Simulation summary

compound & case & theory & remark & E$_{seg}$ relative to the slab center (negative favors segregation) [eV per Gd] \\
\hline
t-ZrO$_2$ (101) slab in vacuum (P42/nmc, 6 cation layers) & hkl for a 3.6 × 3.6 × 5.2 Å cell, adsorbate-free, 2 Zr → Gd substitution + 1 O vacancy per 45 Å² cell, Gd in cation layer 2 (surface = 1) & r2SCAN+rVV10 & this method missed its lab check; the doped film is only metastable with the dopants in the middle & -0.437 \\
a free-standing (-111) film of 6 cation layers cut from monoclinic (P21/c) Hf0.5Zr0.5O2 & Hf and Zr in alternate planes, bare, doped with 2 Gd for Hf and 1 O vacancy per 44 Å² cell, dopants in the outermost cation layer & LDA on r2SCAN+rVV10 geometries & the same calculation in r2SCAN+rVV10 missed its lab check & -1.110 \\
m-HfO$_2$ (001) slab in vacuum (P21/c, 6 cation layers) & 2×1 cell, bare, doped with 2 Gd for Hf and 1 O vacancy per 53 Å² cell, dopants in the second cation layer & PBEsol on r2SCAN+rVV10 geometries & the same calculation in r2SCAN+rVV10 missed its lab check; includes a move of the O vacancy to the surface; the doped film is only metastable with the dopants in the middle & -0.458 \\